1. AgCuZnSnTe4 in I-4: PET-MAD-S 1.6 (machine-learned potential) G_VRH 17.17 GPa, VRH Young's modulus 45.75 GPa, elastic stiffness constant C11 58.62 GPa, elastic stiffness constant C12 39.15 GPa, elastic stiffness constant C13 38.23 GPa, elastic stiffness constant C33 59.68 GPa
2. HfPt2SSe5 in P3m1, on the lattice of TiPt2SSe5: r2SCAN+D3(BJ) (remark: without LO-TO splitting) maximum zone-center phonon frequency (no LO-TO splitting) 328 cm-1
3. Ba3Lu2O7 in I4/mmm, at 12 GPa: DFT-r2SCAN length of lattice vector a 4.148 Å, c lattice constant 21.21 Å, ρ_calc 7.955 g/cm3, mean nearest-neighbour (NN) spacing 2.219 Å, shortest bond length from Ba to its first coordination sphere 2.464 Å, d_max from Ba to its first coordination shell 2.946 Å
4. Al3NPAs in P3m1, under 4 GPa: DFT-HSE06 average volume per atom 16.9 A^3/atom